Computed values

Crystal  Symmetry  Method  Result
hexagonal NpO₉Rb₂Si₃  P6₃/m, No. 176  r²SCAN  net magnetization 0.15 T
monoclinic KSSe₃U  P2₁/m, No. 11  r2SCAN+rVV10  effective hole mass parallel to b 2.1 mₑ; hole effective mass at 13° from the c* axis 41 mₑ
monoclinic Hf₂N₂O  P2₁/m, No. 11  r²SCAN  hull distance 105 meV atom⁻¹; cohesion energy 7.39 eV per atom; mass density 10.72 g/cm^3; formation energy with SOC -2.361 eV per atom
orthorhombic Ge₆Hf₂Nb  C222, No. 21  r²SCAN  ħω_p (intraband, unscreened) 4.54 eV; minimum unscreened plasma energy over polarizations 4.32 eV; lowest-energy plasmon 18.65 eV; solar absorptivity of the opaque material 41 %; visible light transmission (VLT) through a 10 nm film 15 %; bandwidth of hyperbolic dispersion 0.00 eV